Simulation summary

| compound | space group | method | result |
|---|---|---|---|
| Co₃Cu | Pmmn | EAM (force field) | polycrystalline shear modulus in the Voigt-Reuss-Hill approximation 65.18 GPa; polycrystalline Young's modulus (Hill) 173.6 GPa; frequency of the highest optical mode at Γ in the computed cell 310.1 cm⁻¹; isotropic Poisson ratio (VRH) 0.332; longitudinal wave velocity of the polycrystalline aggregate 5.410 km s⁻¹; transverse sound velocity v_t of the polycrystalline aggregate 2.714 km s⁻¹ |
| Ti₂NbZn | I4/mmm | PET-MAD-S 1.6 (machine-learned potential) | polycrystalline shear modulus in the Voigt-Reuss-Hill approximation 40.69 GPa; polycrystalline Young's modulus (Hill) 109.2 GPa; single-crystal elastic constant C11 139.9 GPa; single-crystal elastic constant C12 114.7 GPa; single-crystal elastic constant C13 86.51 GPa; single-crystal elastic constant C33 176.1 GPa |
| Pd₈AuSn₆ | R3̄ | PET-OMat-S (machine-learned potential) | polycrystalline shear modulus in the Voigt-Reuss-Hill approximation 11.56 GPa; polycrystalline Young's modulus (Hill) 33.39 GPa; single-crystal elastic constant C11 120.2 GPa; single-crystal elastic constant C12 104.1 GPa; single-crystal elastic constant C13 69.63 GPa; single-crystal elastic constant C33 163.1 GPa |
| In₃Bi₃Te₅Se | Cm | MACE-MPA-0 (machine-learned potential) | polycrystalline shear modulus in the Voigt-Reuss-Hill approximation 11.50 GPa; polycrystalline Young's modulus (Hill) 30.14 GPa; frequency of the highest optical mode at Γ in the computed cell 130.8 cm⁻¹; enthalpy of mixing ΔH_mix from the R3m end members InBiTe₂ and InBiSe₂ 6.227 meV atom⁻¹; isotropic Poisson ratio (VRH) 0.310; longitudinal wave velocity of the polycrystalline aggregate 2.499 km s⁻¹ |
| YScAl₄N₆ | Pm | PET-MAD-S 1.6 (machine-learned potential) | polycrystalline shear modulus in the Voigt-Reuss-Hill approximation 95.99 GPa; polycrystalline Young's modulus (Hill) 234.4 GPa; frequency of the highest optical mode at Γ in the computed cell 806.8 cm⁻¹; enthalpy of mixing ΔH_mix from the P2/m end members YSc₅N₆ and YAl₅N₆ 78.76 meV atom⁻¹; isotropic Poisson ratio (VRH) 0.221; longitudinal wave velocity of the polycrystalline aggregate 7.897 km s⁻¹ |
| Sn₄Si₉C | Cm | DFT-r2SCAN | polycrystalline shear modulus in the Voigt-Reuss-Hill approximation 46.06 GPa; polycrystalline Young's modulus (Hill) 115.2 GPa; isotropic Poisson ratio (VRH) 0.250; longitudinal wave velocity of the polycrystalline aggregate 5.852 km s⁻¹; transverse sound velocity v_t of the polycrystalline aggregate 3.378 km s⁻¹; θ_D from the mean sound velocity 400.1 K |
| SrLa4Pt4 | I4/m | SevenNet-l3i5 (machine-learned potential) | polycrystalline shear modulus in the Voigt-Reuss-Hill approximation 11.22 GPa; polycrystalline Young's modulus (Hill) 31.16 GPa; single-crystal elastic constant C11 60.61 GPa; single-crystal elastic constant C12 37.76 GPa; single-crystal elastic constant C13 35.49 GPa; single-crystal elastic constant C33 85.64 GPa |
| PtNiRu2 | P4mm | DFT-PBEsol | polycrystalline shear modulus in the Voigt-Reuss-Hill approximation 156.4 GPa; polycrystalline Young's modulus (Hill) 398.3 GPa; single-crystal elastic constant C11 565.6 GPa; single-crystal elastic constant C12 122.7 GPa; single-crystal elastic constant C13 214.0 GPa; single-crystal elastic constant C33 412.4 GPa |